Simulation summary

When tetragonal Cs5CoO2Te (P4/mmm) is calculated with r²SCAN+rVV10, the electrons per atom (filled shells, Cs 5p) is 5.9, the band centre from the valence band top (filled shells, Cs 5p) is -10.06 eV, the electrons per atom (filled shells, Co 3d) is 7.5, the band centre from the valence band top (filled shells, Co 3d) is -1.81 eV, the electrons per atom (filled shells, O 2p) is 5.3 and the band centre from the valence band top (filled shells, O 2p) is -3.36 eV.

When rhombohedral Fe3O2(O2)3 (R-3m) is calculated with r²SCAN+U, the electrons per atom (filled shells, Fe 3d) is 5.7, the band centre from the Fermi level (filled shells, Fe 3d) is -6.22 eV, the electrons per atom (filled shells, O 2p) is 4.6 and the band centre from the Fermi level (filled shells, O 2p) is -4.37 eV.

We ran r²SCAN+rVV10 on Rb2PoBr6 (I4/m) and found that its electrons per atom (filled shells, Rb 4p) is 6.0, its band centre from the valence band top (filled shells, Rb 4p) is -9.36 eV, its electrons per atom (filled shells, Po 6p) is 2.7, its electrons per atom (filled shells, Br 4p) is 5.5 and its band centre from the valence band top (filled shells, Br 4p) is -1.28 eV.

We ran r²SCAN+rVV10 on tetragonal LaRuSb2 (P4/nmm) and found that its electrons per atom (filled shells, La 5d) is 2.2, its band centre from the Fermi level (filled shells, La 5d) is -2.65 eV, its electrons per atom (filled shells, La 4f) is 0.2, its band centre from the Fermi level (filled shells, La 4f) is -1.63 eV, its electrons per atom (filled shells, Ru 4d) is 7.6 and its band centre from the Fermi level (filled shells, Ru 4d) is -2.19 eV.

We ran r²SCAN on orthorhombic Hf4RhGa3 (Pmm2) and found that its electrons per atom (filled shells, Hf 5d) is 2.9, its band centre from the Fermi level (filled shells, Hf 5d) is -2.05 eV, its electrons per atom (filled shells, Rh 4d) is 8.2, its band centre from the Fermi level (filled shells, Rh 4d) is -3.21 eV, its electrons per atom (filled shells, Ga 4s) is 1.0 and its band centre from the Fermi level (filled shells, Ga 4s) is -7.00 eV.

We ran r²SCAN on tetragonal Ni5Ir4Ga4 (I4/m) and found that its electrons per atom (filled shells, Ni 3d) is 8.8, its band centre from the Fermi level (filled shells, Ni 3d) is -1.94 eV, its electrons per atom (filled shells, Ir 5d) is 8.0, its band centre from the Fermi level (filled shells, Ir 5d) is -3.40 eV, its electrons per atom (filled shells, Ga 4s) is 1.1 and its band centre from the Fermi level (filled shells, Ga 4s) is -7.75 eV.

We ran r²SCAN+rVV10 on triclinic C16H11NO3 (P-1) and found that its electrons per atom (filled shells, N 2p) is 3.6 and its band centre from the valence band top (filled shells, N 2p) is -6.70 eV.

We ran r²SCAN on orthorhombic Hf2Co2In (Immm) and found that its electrons per atom (filled shells, In 5p) is 2.7 and its band centre from the Fermi level (filled shells, In 5p) is -3.23 eV.

We ran r²SCAN on tetragonal Pd4CuZn3 (I4/mmm) and found that its electrons per atom (filled shells, Pd 4d) is 9.6, its band centre from the Fermi level (filled shells, Pd 4d) is -3.32 eV, its electrons per atom (filled shells, Cu 3d) is 9.8, its band centre from the Fermi level (filled shells, Cu 3d) is -2.46 eV, its electrons per atom (filled shells, Zn 3d) is 10 and its band centre from the Fermi level (filled shells, Zn 3d) is -7.49 eV.

When rhombohedral YAu4Ga2Al (R-3m) is calculated with r²SCAN, the electrons per atom (filled shells, Y 4d) is 2.2, the band centre from the Fermi level (filled shells, Y 4d) is -2.76 eV, the electrons per atom (filled shells, Au 5d) is 9.6, the band centre from the Fermi level (filled shells, Au 5d) is -5.35 eV, the electrons per atom (filled shells, Ga 4s) is 1.3 and the band centre from the Fermi level (filled shells, Ga 4s) is -6.61 eV.

When orthorhombic Y3Ni3Zn8 (Immm) is calculated with r²SCAN, the electrons per atom (filled shells, Y 4d) is 2.6, the band centre from the Fermi level (filled shells, Y 4d) is -2.33 eV, the electrons per atom (filled shells, Ni 3d) is 9.0, the band centre from the Fermi level (filled shells, Ni 3d) is -1.76 eV, the electrons per atom (filled shells, Zn 3d) is 9.9 and the band centre from the Fermi level (filled shells, Zn 3d) is -7.46 eV.

When rhombohedral Na3Li3CoBr8 (R-3m) is calculated with r²SCAN+U+rVV10, the electrons per atom (filled shells, Co 3d) is 7.3, the band centre from the valence band top (filled shells, Co 3d) is -3.21 eV, the electrons per atom (filled shells, Br 4p) is 5.7 and the band centre from the valence band top (filled shells, Br 4p) is -1.50 eV.

When monoclinic PbRuCl6 (C2/m) is calculated with r²SCAN+rVV10, the electrons per atom (filled shells, Pb 6s) is 2.0, the band centre from the valence band top (filled shells, Pb 6s) is -7.04 eV, the electrons per atom (filled shells, Pb 6p) is 1.2, the electrons per atom (filled shells, Ru 4d) is 6.3, the band centre from the valence band top (filled shells, Ru 4d) is -3.26 eV and the electrons per atom (filled shells, Cl 3p) is 5.3.

We ran r²SCAN+rVV10 on monoclinic Rb2LaPaSe4 (P2/m) and found that its electrons per atom (filled shells, Pa 5f) is 1.9, its band centre from the Fermi level (filled shells, Pa 5f) is -0.81 eV, its electrons per atom (filled shells, Se 4p) is 4.7 and its band centre from the Fermi level (filled shells, Se 4p) is -3.74 eV.

When monoclinic Ra2CeNbO6 (C2/m) is calculated with r²SCAN+U, the electrons per atom (filled shells, Ce 5d) is 1.2, the band centre from the valence band top (filled shells, Ce 5d) is -5.05 eV, the electrons per atom (filled shells, Ce 4f) is 1.3, the band centre from the valence band top (filled shells, Ce 4f) is -0.48 eV, the electrons per atom (filled shells, Nb 4d) is 2.5 and the band centre from the valence band top (filled shells, Nb 4d) is -5.97 eV.

We ran r²SCAN on Sc3Rh4Ga2 (P-3m1) and found that its electrons per atom (filled shells, Sc 3d) is 1.8, its band centre from the Fermi level (filled shells, Sc 3d) is -2.37 eV, its electrons per atom (filled shells, Rh 4d) is 8.4, its band centre from the Fermi level (filled shells, Rh 4d) is -2.68 eV, its electrons per atom (filled shells, Ga 4s) is 1.2 and its band centre from the Fermi level (filled shells, Ga 4s) is -7.06 eV.